amorphous SiO2 with 4.1 OH per 100 Å² of surface, reaction [C6H4N3]* + Hf(NMe2)4 → NMe2* + [C6H4N3]Hf(NMe2)3 (Hf(NMe2)4 = tetrakis(dimethylamido)hafnium) at a full inhibitor layer of benzotriazole (bound by benzotriazole + OH* → C6H4N3* + H2O; 2.1 per nm²), less one molecule per cell,, 10 Pa gas pressure, 1.45 nm² cell by transition-state theory on optB88-vdW//r²SCAN+rVV10 (remark: not checked against measurements; an unconfirmed saddle; one patch of a glass that a learned potential made; the reference layer relaxed to a lower form; the slab has a lower form; with estimated vibrations) => log10 of the site-normalized net reaction rate in s⁻¹ at 150 °C, with competing channels neglected 4.1, log10 of the site-normalized net reaction rate in s⁻¹ at 250 °C, with competing channels neglected 3.1, log10 of the site-normalized net reaction rate in s⁻¹ at 350 °C, with competing channels neglected 2.1
bare W(110), reaction Hf(NMe2)4 → Hf(NMe2)3* + NMe2* (Hf(NMe2)4 = tetrakis(dimethylamido)hafnium) at a full inhibitor layer of trimethylamine (bound by NMe3 → C3H8N* + ½ H2; 3.4 per nm²), 1.48 nm² cell, gas at 10 Pa by transition-state theory on r²SCAN+rVV10 (remark: not checked against measurements; no saddle was found; the inhibitors move aside, over an unknown barrier; the product can fall back, so it assumes a further step that takes 1 s; the products lie above the transition state; with estimated vibrations) => log10 of the site-normalized net reaction rate in s⁻¹ at 150 °C, with competing channels neglected -43.2, log10 of the site-normalized net reaction rate in s⁻¹ at 250 °C, with competing channels neglected -38.7, log10 of the site-normalized net reaction rate in s⁻¹ at 350 °C, with competing channels neglected -35.7
non-crystalline Si3N4 with 4.3 surface NH2 and 4.3 surface NH per square nanometer, reaction N-H* + WF6 → N-WF5* + HF, 10 Pa gas pressure, 1.16 nm² cell by transition-state theory on r²SCAN+rVV10 (remark: this method missed its lab check on sticking probabilities; its edge-sharing tetrahedra may be unusually reactive; one patch of a glass that a learned potential made; the adsorbed molecule has a nearly broken bond; the saddle may be that of another motion; the slab has a lower form) => log10 of the site-normalized net reaction rate in s⁻¹ at 150 °C, with competing channels neglected 4.1, log10 of the site-normalized net reaction rate in s⁻¹ at 250 °C, with competing channels neglected 4.0, log10 of the site-normalized net reaction rate in s⁻¹ at 350 °C, with competing channels neglected 3.7, log10 of the site-normalized net reaction rate in s⁻¹ at 450 °C, with competing channels neglected 3.5
bare Ru(0001), reaction Ru(EtCp)2 → C14H17Ru* + H* (by C-H scission; Ru(EtCp)2 = bis(ethylcyclopentadienyl)ruthenium) at a full inhibitor layer of N,N-dimethylaniline (bound by PhNMe2 → C8H10N* + ½ H2; 1.9 per nm²), 1.57 nm² cell, gas at 10 Pa by transition-state theory on rev-vdW-DF2//r²SCAN+rVV10 (remark: not checked against measurements; assumes that the H is carried off; with estimated vibrations) => log10 of the site-normalized net reaction rate in s⁻¹ at 150 °C, with competing channels neglected -9.2, log10 of the site-normalized net reaction rate in s⁻¹ at 250 °C, with competing channels neglected -7.7, log10 of the site-normalized net reaction rate in s⁻¹ at 350 °C, with competing channels neglected -6.7
clean TiN(100), reaction [Cl]* + Ru(EtCp)2 → EtCp* + [Cl]Ru(EtCp) (Ru(EtCp)2 = bis(ethylcyclopentadienyl)ruthenium) at a full inhibitor layer of chlorotrimethylsilane (bound by SiMe3Cl → SiC3H9* + Cl*; 2.2 per nm²), 10 Pa gas pressure, 1.78 nm² cell by transition-state theory on r²SCAN+rVV10 (remark: not checked against measurements; from a constrained structure, not a true saddle; the reference layer relaxed to a lower form; with estimated vibrations) => log10 of the site-normalized net reaction rate in s⁻¹ at 150 °C, with competing channels neglected -43.5, log10 of the site-normalized net reaction rate in s⁻¹ at 250 °C, with competing channels neglected -34.7, log10 of the site-normalized net reaction rate in s⁻¹ at 350 °C, with competing channels neglected -28.7
amorphous HfO2 with 6.7 OH per 100 Å² of surface, reaction O-H* + MoO2Cl2 → O-MoO2Cl* + HCl at a full inhibitor layer of (dimethylamino)trimethylsilane (bound by SiMe3(NMe2) + H* → SiC3H9* + C2H7N; 2.5 per nm²), 10 Pa gas pressure, 1.19 nm² cell by transition-state theory on rev-vdW-DF2//r²SCAN+rVV10 (remark: not checked against measurements; an unconfirmed saddle; one patch of a glass that a learned potential made; with estimated vibrations) => log10 of the site-normalized net reaction rate in s⁻¹ at 250 °C, with competing channels neglected -0.8, log10 of the site-normalized net reaction rate in s⁻¹ at 400 °C, with competing channels neglected -0.8, log10 of the site-normalized net reaction rate in s⁻¹ at 550 °C, with competing channels neglected -0.7
amorphous Al2O3 with 7.2 OH per 100 Å² of surface, reaction Mo(CO)6 → Mo(CO)5* + CO at a full inhibitor layer of bis(dimethylamino)dimethylsilane (bound by SiMe2(NMe2)2 + H* → SiC4H12N* + C2H7N; 1.8 per nm²), less one molecule per cell,, 10 Pa gas pressure, 1.11 nm² cell by transition-state theory on r²SCAN+rVV10 (remark: not checked against measurements; an unconfirmed saddle; one patch of a glass that a learned potential made; the slab has a lower form; with estimated vibrations) => log10 of the site-normalized net reaction rate in s⁻¹ at 150 °C, with competing channels neglected -4.7, log10 of the site-normalized net reaction rate in s⁻¹ at 250 °C, with competing channels neglected -3.9, log10 of the site-normalized net reaction rate in s⁻¹ at 350 °C, with competing channels neglected -3.3
bare molybdenum(110), reaction MoO2Cl2 → MoO2Cl2* (between the inhibitors) at a full inhibitor layer of butanal (bound by butanal → C4H7O* + ½ H2; 5.9 per nm²), 10 Pa gas pressure, 1.54 nm² cell by transition-state theory on optB88-vdW//r²SCAN+rVV10 (remark: not checked against measurements; from a constrained structure, not a true saddle; other bonds change too; the adsorbed precursor is ionized, so this holds only at about one per cell; the top may be a constrained point on the way into the layer; with estimated vibrations) => log10 of the site-normalized net reaction rate in s⁻¹ at 250 °C, with competing channels neglected -7.3, log10 of the site-normalized net reaction rate in s⁻¹ at 400 °C, with competing channels neglected -6.1, log10 of the site-normalized net reaction rate in s⁻¹ at 550 °C, with competing channels neglected -7.1
bare copper(111), reaction Hf(OtBu)4 → C16H35HfO4* + H* (by C-H scission; Hf(OtBu)4 = tetrakis(tert-butoxo)hafnium) at a full inhibitor layer of acetylacetone (enol) (bound by Hacac → C5H7O2* + ½ H2; 2.7 per nm²), 10 Pa gas pressure, 1.48 nm² cell by transition-state theory on r²SCAN+rVV10 (remark: not checked against measurements; assumes that the H is carried off; the inhibitors move aside, over an unknown barrier; with estimated vibrations) => log10 of the site-normalized net reaction rate in s⁻¹ at 150 °C, with competing channels neglected -12.1, log10 of the site-normalized net reaction rate in s⁻¹ at 250 °C, with competing channels neglected -10.9, log10 of the site-normalized net reaction rate in s⁻¹ at 350 °C, with competing channels neglected -10.0